First-principles data

[r2SCAN+rVV10] tetragonal ordered Hg0.25Zn0.75Te (#121): density = 6.36 g/cm^3, energy above the lowest-energy combination of other phases = 5 meV/atom, cohesive energy per atom = 2.41 eV atom⁻¹
[r2SCAN+rVV10] tetragonal HgIn2Se4 (mercury indium selenide) (#82): density = 6.20 g/cm^3, energy above the lowest-energy combination of other phases = -22 meV/atom, cohesive energy per atom = 2.98 eV atom⁻¹; vs expt.: density = 6.3 g/cm³ (defect chalcopyrite)
[r²SCAN] trigonal PbNb6Te8 (#147): density = 8.02 g/cm^3, energy above the lowest-energy combination of other phases = 41 meV/atom, cohesive energy per atom = 4.46 eV atom⁻¹, N(EF) = 0.23 per eV per atom
[HSE] orthorhombic Y4CuS3 (#65): density = 4.98 g/cm^3, energy above the lowest-energy combination of other phases = 39 meV/atom
[GGA-PBEsol] orthorhombic Ta2BC (#63): density = 14.29 g/cm^3, energy above the lowest-energy combination of other phases = 34 meV/atom, N(EF) = 0.33 per eV per atom
[GGA-PBEsol] filled skutterudite KCo4Sb12: density = 7.74 g/cm^3, energy above the lowest-energy combination of other phases = -5 meV/atom, N(EF) = 0.48 per eV per atom
[r²SCAN] monoclinic Ta2V2CN (#8): density = 11.12 g/cm^3, energy above the lowest-energy combination of other phases = 116 meV/atom, N(EF) = 0.53 per eV per atom
[r²SCAN] Mg2Ga2Se2S3 (P1): density = 3.45 g/cm^3, energy above the lowest-energy combination of other phases = 61 meV/atom, cohesive energy per atom = 3.68 eV atom⁻¹
[LDA] Heusler Ni2HfAl (Fm-3m): density = 10.12 g/cm^3, energy above the lowest-energy combination of other phases = 19 meV/atom, N(EF) = 0.69 per eV per atom
[r²SCAN] orthorhombic TaRuAs (#62): density = 13.04 g/cm^3, energy above the lowest-energy combination of other phases = 85 meV/atom, cohesive energy per atom = 6.12 eV atom⁻¹, N(EF) = 0.22 per eV per atom
[r2SCAN+D4] tetragonal ZrSiTe (zirconium silicon telluride) (#129): density = 6.05 g/cm^3, energy above the lowest-energy combination of other phases = -41 meV/atom, N(EF) = 0.22 per eV per atom; vs expt.: density = 6.309 g/cm³ (tetragonal, X-ray density from lattice parameters)
[r²SCAN] rhombohedral Y6BiO12 (#148): density = 5.86 g/cm^3, energy above the lowest-energy combination of other phases = 19 meV/atom, cohesive energy per atom = 6.46 eV atom⁻¹, N(EF) = 0.44 per eV per atom
[r²SCAN] cubic RuSn (#198): density = 10.65 g/cm^3, energy above the lowest-energy combination of other phases = 89 meV/atom, cohesive energy per atom = 4.81 eV atom⁻¹
[r²SCAN] sulvanite-type copper vanadium telluride: density = 6.06 g/cm^3, energy above the lowest-energy combination of other phases = -49 meV/atom, cohesive energy per atom = 3.48 eV atom⁻¹
[r²SCAN] rhombohedral NaSr3IrO6 (#167): density = 6.17 g/cm^3, energy above the lowest-energy combination of other phases = -66 meV/atom, cohesive energy per atom = 5.09 eV atom⁻¹, N(EF) = 0.08 per eV per atom
[r²SCAN] tetragonal ThHg6 (#123): density = 13.26 g/cm^3, energy above the lowest-energy combination of other phases = 12 meV/atom, cohesive energy per atom = 1.41 eV atom⁻¹, N(EF) = 0.44 per eV per atom
[r²SCAN] orthorhombic Mn3Fe13 (#38): density = 7.65 g/cm^3, energy above the lowest-energy combination of other phases = 76 meV/atom, cohesive energy per atom = 4.32 eV atom⁻¹, N(EF) = 0.73 per eV per atom
[r²SCAN] monoclinic Sr2Nb2O7 (strontium pyroniobate) (#12): density = 4.00 g/cm^3, energy above the lowest-energy combination of other phases = 75 meV/atom, cohesive energy per atom = 6.43 eV atom⁻¹; vs expt.: Sr2Nb2O7 (Cmc21): density = 5.1 g/cm³ (X-ray density)
[optB86b-vdW] TaWSe4 (P-6m2): density = 8.85 g/cm^3, energy above the lowest-energy combination of other phases = 17 meV/atom, N(EF) = 0.47 per eV per atom; vs expt.: W0.50Ta0.50Se2 (alloy, CdCl2 type, R-3m): density = 8.999 g/cm³ (powder, X-ray density)
[r²SCAN] monoclinic Pd5Ge (#12): density = 11.20 g/cm^3, energy above the lowest-energy combination of other phases = -14 meV/atom, cohesive energy per atom = 4.37 eV atom⁻¹, N(EF) = 0.48 per eV per atom
[r2SCANh] orthorhombic Tb2TiO5: density = 6.87 g/cm^3, energy above the lowest-energy combination of other phases = -22 meV/atom
[r2SCAN+rVV10] orthorhombic Cs2PdBi2 (#63): density = 6.58 g/cm^3, energy above the lowest-energy combination of other phases = -38 meV/atom, cohesive energy per atom = 2.73 eV atom⁻¹
[vdW-DF3-opt2] 1T-molybdenum(IV) sulfide: density = 5.08 g/cm^3, energy above the lowest-energy combination of other phases = 269 meV/atom, N(EF) = 0.44 per eV per atom; vs expt.: MoS2 (molybdenite, P63/mmc): density = 5.06 g/cm³
[r2SCAN+U] kieserite-type NiSeO4·H2O: density = 3.91 g/cm^3, energy above the lowest-energy combination of other phases = -34 meV/atom; vs expt.: density = 3.932 g/cm³ (298 K, X-ray density, X-ray powder diffraction)